First-principles data

| Compound | Symmetry | Case | Theory | Remark | E_surf [J/m2] |
|---|---|---|---|---|---|
| SrCaF4(11-20) surface | R-3m | film 7.9 angstroms in thickness | PW91 | doubtful: it includes the strain energy of another functional's geometry | 0.59 |
| Cd2PCl(11-20) surface | P3m1 | film 8.6 angstroms in thickness | PBE | - | 0.21 |
| Ga2NAs(11-20) surface | P3m1 | film 7.1 angstroms in thickness | PBEsol+D3(BJ) | doubtful: it includes the strain energy of another functional's geometry | 0.61 |
| CdGePAs(11-20) surface | R3m | film 6.2 angstroms in thickness | PBE | doubtful: it includes the strain energy of another functional's geometry | 0.44 |
| α-tungsten monoboride(110) surface | - | film 6.6 angstroms in thickness | r²SCAN+SOC | doubtful: it includes the strain energy of another functional's geometry | 2.30 |
| pyrite-type PtSb2 | Pa-3 | (001) surface, 12.9 Å film | r2SCAN | doubtful: it includes the strain energy of another functional's geometry | 0.87 |
| TiSiC2(11-20) surface | P3m1 | film 6.5 angstroms in thickness | LDA | doubtful: it includes the strain energy of another functional's geometry | 2.33 |
| Ir2SbAsS2(001) surface | P2_1 | film 11.8 angstroms in thickness | PBE | doubtful: it includes the strain energy of another functional's geometry | 1.14 |
| MnFe3 | C2/m | (010) surface, 7.2 Å film | PET-OMat-S (machine-learned potential) | - | 2.60 |
| WZ aluminum arsenide(11-20) surface | - | film 12.0 angstroms in thickness | PW91 | doubtful: it includes the strain energy of another functional's geometry | 0.65 |
| AuLiTe4(010) surface | P2/c | film 13.1 angstroms in thickness | PBEsol | - | 0.28 |
| GaAlAsBi(11-20) surface | R3m | film 10.5 angstroms in thickness | PBE+D4 | doubtful: it includes the strain energy of another functional's geometry | 0.57 |
| CdZnSSe(010) surface | Pmc2_1 | film 14.1 angstroms in thickness | r2SCAN | - | 0.42 |
| Sc3GaN4(100) surface | I4/mmm | film 11.2 angstroms in thickness | PBE | - | 1.00 |
| LuNiP | F-43m | (110) surface, 6.1 Å film | PBE | - | 1.50 |
| corundum-type In2O3 | R-3c | (0001) surface, 9.8 Å film | r2SCAN | doubtful: it includes the strain energy of another functional's geometry | 1.28 |